Computed values

Q: What does rev-vdW-DF2 give for Sn$_4$SSe$_7$ (Pm)?
A: The E$_f$ is -0.32 eV atom⁻¹.

Task: estimate the DFT-PBE result for SnZnY (Imma) (in the YZnPb lattice).
Answer: average DOS within approximately ±0.2 eV of the Fermi level 0.724 states/eV per atom

Task: estimate the DFT-PBE result for NiAg (P4/mmm).
Answer: cell volume per atom 14.3 A^3/atom

Task: estimate the DFT-PBEsol result for L12 Pd$_3$La (Pm$\bar{3}$m).
Answer: bulk modulus B$_0$ 131 GPa